DFT results

mercury cadmium fluoride HgCd2F6 (I4/mmm)
functional: r²SCAN+rVV10
formation energy: -2.23 eV atom⁻¹

gallium aluminum phosphide Ga2AlP3 (Cmc21)
functional: r²SCAN
formation energy: -0.59 eV atom⁻¹

ZrGa2 (I4/mmm)
functional: r²SCAN
formation energy: -0.56 eV atom⁻¹

ordered SnBi2Te0.5Se0.5 (R3m)
functional: r²SCAN+rVV10
formation energy: -0.15 eV atom⁻¹

calcium zinc silicide CaZnSi (P-6m2)
functional: r²SCAN
formation energy: -0.52 eV atom⁻¹

Ca-Pd compound CaPd5 (P4/mmm)
functional: r²SCAN
formation energy: -0.34 eV atom⁻¹

Cd2GeS4 (I-4)
functional: r²SCAN
formation energy: -0.63 eV atom⁻¹

Ba-Rh-Pt compound Ba2Rh3Pt (R-3m)
functional: r²SCAN
formation energy: -0.36 eV atom⁻¹

ZrCu2P2 (P-3m1)
functional: r²SCAN
formation energy: -0.78 eV atom⁻¹

strontium nickel gallium oxide Sr6Ni4Ga2O17 (P-6)
functional: r²SCAN+U
formation energy: -2.09 eV atom⁻¹

Sc-Ru-Tl compound Sc2RuTl (P4/mmm)
functional: r²SCAN+rVV10
formation energy: -0.56 eV atom⁻¹

Ca2SbI (R-3m)
functional: r²SCAN
formation energy: -1.48 eV atom⁻¹

cesium bismuth fluoride CsBi3F10 (Fm-3m)
functional: r²SCAN
formation energy: -2.70 eV atom⁻¹

ScSbO3 (Pnma)
functional: r²SCAN
formation energy: -2.48 eV atom⁻¹

lead zinc fluoride Pb8Zn3F22 (P-1)
functional: r²SCAN
formation energy: -2.57 eV atom⁻¹

ordered K0.5Na1.5ThP2 (P-3m1)
functional: r²SCAN+rVV10
formation energy: -0.99 eV atom⁻¹